First-principles data

At the DFT (r2SCAN) level, an O atom (neighbours In at 2.08 Å (which has 5 O), In at 2.13 Å (6 O), In at 2.27 Å (6 O), In at 2.47 Å (7 O)) in indium gallium oxide (amorphous, 2 In per 1 Ga) (defect-free, quenched sample 8) (remark: not checked against measurements; a learned potential made the glass) shows an initial-state O 1s core-level binding energy shift relative to the O average in the defect-free film of 0.13 eV.